Simulation summary

## a free-standing (110) film of 4 cation layers cut from rutile (P42/mnm) TiO2, at +2% biaxial strain, bare
r²SCAN+rVV10 results
remark: not checked against measurements; these methods wrongly put other TiO2 phases below rutile
energy relative to the bulk rutile (P42/mnm) phase without strain: 310.2 meV per cation
energy of the equally strained crystal that it was cut from relative to the bulk rutile (P42/mnm) phase without strain: 48.1 meV per cation